Calculated properties

crystal & system & functional & remark & quadrupole coupling C_Q of ¹⁷O [MHz] \\
\hline
amorphous InGaZnO4 & O atom (bonded to 1 In and 3 Ga; 3.16 Å from the defect) at an O vacancy holding two H (charge 0; as two H on metals; the missing O was bonded to 2 In, 1 Ga and 1 Zn; nearest metals In at 2.1 Å, Zn at 2.2 Å, Ga at 2.3 Å, In at 2.6 Å and Zn at 3.0 Å) & LAK on r2SCAN geometries & such values missed their lab check; a learned potential made the glass & -2.73 \\